r²SCAN+rVV10 predicts that the Sr2Mg3Se5(10-17) surface (space group R-3m) has a surface energy per unit area of 0.54 J/m^2. DFT (r2SCAN) gives CoNiSi2 (space group P21) a crystal density of 6.70 g/cm3, an E_hull (compound itself excluded from the hull) of 31 meV/atom, a cohesive energy per atom of 5.12 eV atom⁻¹ and a total DOS at the Fermi energy of 0.36 per eV per atom. r²SCAN+U ΔSCF, scaled to measurement gives BaCaSiO4 (space group Pnma) an E_abs(Ce³⁺, lowest 4f→5d) of 3.16 eV and a 5d-to-4f radiative transition energy of trivalent cerium of 2.75 eV. DFT (r2SCAN) predicts that HfTa2Ir2CuInSn2 (space group Imm2) has a crystal density of 12.51 g/cm3, an E_hull (compound itself excluded from the hull) of 56 meV/atom and a cohesive energy per atom of 5.94 eV atom⁻¹. r²SCAN+rVV10 predicts that BaLa5Sb2Te4 (space group P4/mmm) has an E_f of -1.78 eV atom⁻¹. r²SCAN+rVV10 gives Sc2Ge3Br12 (space group P-31m) an incompressibility of 17 GPa. r²SCAN+rVV10 gives β-MnO2 a magnetic moment per atom of 0.00 μ_B/atom. DFT (r2SCAN) predicts that In17PaMo2TcO36 (space group P1) has an elastic shear modulus of 62 GPa and a Young's modulus of 165 GPa. DFT (r2SCAN) predicts that KSrPtIrO6 (space group P21/m) has an elastic shear modulus of 24 GPa and a Young's modulus of 63 GPa. r²SCAN+rVV10 predicts that MgHg4S5 (space group I-4) has an incompressibility of 61 GPa. DFT (r2SCAN) gives Fe6AlGe (space group P-6m2) an E_f of -0.08 eV atom⁻¹. DFT (r2SCAN) predicts that the Ca5LaGe3(010) surface (space group Imm2) has a surface energy per unit area of 0.73 J/m^2. r²SCAN, without spin-orbit coupling, averaged at 300 K, over all directions gives ZnBeS2 (space group Pmn21) a ⟨mh*⟩ of 0.70 m_e. DFT (r2SCAN) predicts that MgHfWN4 (space group P4122) has an average volume per atom of 12.0 Å³/atom. r²SCAN+rVV10 gives Sc2S3 (space group P21/m) (remark: with most of the surface rearranged) a mean specific surface energy of the Wulff polyhedron of 0.35 J/m^2, a percentage of total facet area from the dominant form in the equilibrium morphology of 72 %, a flatness of the equilibrium crystal habit of 4.87, a Wulff shape elongation of 1.02, a sphericity of the equilibrium crystal shape of 0.61 and an energy of formation of a 5 nm nanocrystal of -2.081 eV atom⁻¹. DFT (r2SCAN) gives the Cu2InGaPb4(100) surface (space group Ima2) (slab: large) an energy of hydrogen adsorption with the regularized-restored SCAN (r²SCAN) functional of 0.74 eV.